DFT results

- Cd2Hg4STe5 [#156], uniaxial ε_[1-100] = +1.5%, ε⊥ = 0: r2SCAN strain energy 1.368 meV per atom, σ_uniaxial (tensile > 0) 0.883 GPa
- BaSrPtZn [#160]: HSE06 ΔEf -0.62 eV per atom
- Sn3Si2Ge4C3 [#8]: HSE03 calculated energy band gap 0.00 eV
- V3WSi2C2 [#156]: PBEsol V/N 11.5 A^3/atom